First-principles data

formula & space group & system & functional & remark & result \\
\hline
SiMe3(NHSiMe3) adsorbed on Si(100)-(2×1), with one F on each dimer atom & - & molecularly adsorbed at 0.85 per nm² & RPBE-D3//r2SCAN+rVV10 & not checked against measurements & adsorption energy, defined as E(adsorbate/surface) − E(surface) − E(free adsorbate) -0.40 eV \\
alpha-Al2O3 & R-3c & Ir on Al's site, charge +2, spin 1, about C1 symmetry, nucleus: Al with 6 O at 1.81 to 2.04 Å, 2.89 Å from the atom with the most spin & r2SCAN on HSE06 geometries & the isotropic part lacks core polarization & isotropic component of the aluminum-27 hyperfine interaction 7.48 MHz; ²⁷Al anisotropic hyperfine constant b (A∥ = a + 2b) 1.16 MHz \\